First-principles data

r2SCAN run on Si2S3O [C2, No. 5] finished: shear modulus (Hill average) = 26.30 GPa, Young's modulus (Hill average) = 62.21 GPa, energy of mixing from SiS2 and SiO2 in the I-42d structure = 72.55 meV/atom, Poisson's ratio (Hill average) = 0.183, longitudinal speed of sound in a polycrystal = 5.469 km/s, transverse speed of sound in a polycrystal = 3.407 km/s
r2SCAN run on Mg3S2Se (0 1 0) [Immm, No. 71], 10.6 Å film finished: surface energy = 0.44 J/m²